Calculations on Nb substituting for Ti in geikielite (MgTiO3) (R-3) (25% Nb) with LDA yield a total magnetic moment per cell of 1 μ_B and a largest on-site spin moment of 0.335 μ_B.

With RPBE, we obtain for PbCdSTe(11-20) (No. 160) (6.4 Å thick film) an EA of 3.08 eV.

With r²SCAN, we obtain for a neutral missing niobium atom (V_{Nb}) (site 2 of 2) in HfTa₂Nb₂C₅ (No. 8) (30-atom cell, μi = μi(pure element)) a formation enthalpy of 4.65 eV.

Calculations on a neutral missing tin atom (V_{Sn}) (site 1 of 2) in Sn₃GeO₈ (No. 65) (cell size N_atoms = 48) with r²SCAN yield a total magnetic moment per cell of 4 μ_B and a largest on-site spin moment of 0.508 μ_B.

With PBE0, we obtain for antimony substituting for tungsten (Sb_{W}) in WMoO₄ (No. 187) (1/4 substitution) a calculated widest gap in the density of states around EF of 0.604 eV, a calculated ε(lowest unoccupied) − ε(highest occupied) of 0.604 eV, a total magnetic moment per cell of 0.999 μ_B and a largest on-site spin moment of 0.112 μ_B.

With HSE06, we obtain for a sheet of NiGaS2Br2 (Pmm2) (1 layer) a calculated band gap of 0.00 eV.

Calculations on a neutral Te vacancy in a sheet of Sc2Se2Te (35-atom cell) with PBE (remark: doubtful) yield an electron work function of 5.01 eV.

With WC, we obtain for a neutral silicon self-interstitial (Siᵢ) in SnSiGe₂ (No. 115) (32-atom cell, μi = μi(pure element)) (remark: doubtful: it includes the strain energy of another functional's geometry) a formation enthalpy of 3.01 eV.

Calculations on CuPt-ordered GaAlAs₂ (No. 160) with MS2 yield a calculated Eg (direct) of 1.283 eV.

Calculations on the (010) facet of tantalum pentoxide (Ta₂O₅) (No. 65) (12.9 Å thick film) with LDA yield a γ_surf of 0.90 J m-2.

Calculations on a 2D form of Pt₃Te₂ (No. 139) (4-layer slab) with PBE yield an electron work function of 3.80 eV.

Calculations on AgCuI₂(11-20) (No. 156) (8.6 Å thick film) with PBE (remark: doubtful: it includes the strain energy of another functional's geometry) yield a γ_surf of 0.05 J m-2.

Calculations on LiMgZnMn3O8 (R3m) with WC yield a density of states within about 0.4 eV of the Fermi energy of 0.233 states/eV per atom, a spin polarisation in the vicinity of the Fermi level of -81.89 % and a largest on-site spin moment of 2.192 μ_B.

Calculations on a neutral O vacancy (3-fold site) in InAl3O6 (R3) (40-atom cell) with HSE06@PBE yield a calculated widest gap in the density of states around EF of 2.812 eV and a calculated ε(lowest unoccupied) − ε(highest occupied) of 2.812 eV.

Calculations on a 2D form of 1T-titanium diselenide (5-layer slab) with PBE+D3(BJ) yield an energy of cleavage of 0.62 J m-2.

Calculations on a neutral selenium-on-molybdenum antisite (Se_{Mo}) in WMoSe₄ (No. 59) (cell size N_atoms = 24) with r2SCAN+D3(BJ) (remark: doubtful: the moment doesn't fit the electron count, so bands are partly filled on this k-mesh) yield a total magnetic moment per cell of 0.625 μ_B and a largest on-site spin moment of 0.373 μ_B.